First-principles data

At the rev-vdW-DF2 level, TaI₅ on Al-terminated Al₃Ta(110) with 5.0 preadsorbed C₂H₅ per nm² (slab area 1.4 × 10⁻¹⁴ cm² per cell) shows a longest Ta-I bond length in the adsorbate of 2.72 Å.